DFT results

one-shot HSE06 on r2SCAN+rVV10 orbitals and geometries run on free-standing (011) slab of polar orthorhombic (Pca21) ZrO2 with 12 cation layers, c as polar axis, F⁻ bound to the positive polar surface and F on O sites of the negative one, areal density 1 per 38 Å² each (remark: this method missed its lab check; the k-mesh can miss a band edge) finished: bulk-referenced ionization potential of the positively polarized surface = 9.29 eV, IE from the bulk valence band edge (P⁻ face) = 7.21 eV
r2SCAN+rVV10 run on a free-standing (110) film of 3 cation layers cut from non-polar orthorhombic (Pbcn) Hf0.5Zr0.5O2, indexed on a 5.0 × 5.7 × 5.2 Å cell, Hf and Zr in alternate planes, bare (remark: the same calculation in HSE06 missed its lab check; the k-mesh can miss a band edge) finished: ionization energy from the bulk VBM averaged over both surfaces = 6.94 eV
HSE06 on r2SCAN+rVV10 geometries run on free-standing (101) slab of polar orthorhombic (Pca21) HfO2 with 6 cation layers, c as polar axis, F⁻ bound to the positive polar surface and F on O sites of the negative one, areal density 1 per 36 Å² each (remark: this method missed its lab check; the k-mesh can miss a band edge) finished: bulk-referenced ionization potential of the positively polarized surface = 8.09 eV, IE from the bulk valence band edge (P⁻ face) = 8.47 eV
r2SCAN+rVV10 run on freestanding rutile-type GeO2 (P42/mnm) nanosheet with (110) faces and a thickness of 4 cation layers, 2×1 surface unit cell, area 36 Å², H2O adsorbed on both sides, 1 on each (remark: not checked against measurements; sensitive to the arrangement of H; the k-mesh can miss a band edge) finished: ionisation potential averaged over the two faces = 7.27 eV, depth of the conduction band minimum below the vacuum level, averaged over both faces = 4.75 eV, calculated band gap (counting any surface states) = 2.5 eV